r2SCAN+U+rVV10 predicts that Cs3Ti2Cl9 in P6_3/mmc, #194 has a net magnetic moment μ of 0.00 μB/atom.
r2SCAN predicts that AgCr2Se4 in Fd-3m has a net magnetic moment μ of 0.77 μB/atom.
r2SCAN predicts that U2O2Te in I4/mmm, #139 has a net magnetic moment μ of 1.20 μB/atom.
r2SCAN+U gives SrNi2Fe(PO4)3 in Imma, #74 a net magnetic moment μ of 0.00 μB/atom.